- α-cristobalite SiO₂(101) slab with single (Q3) silanols at a coverage of 4.9 nm⁻², Cl atom (bonded to Ta; Cl-Ta 2.35 Å; one of 4 alike) of intact adsorbed TaCl5, coverage = 0.61/nm2: r2SCAN ΔSCF on r2SCAN+rVV10 geometries (remark: its lab check passed, but had no case like this) core-level Cl 2p3/2 binding energy (from the vacuum level of the adsorbate-free surface, calibrated to one measured line) 204.75 eV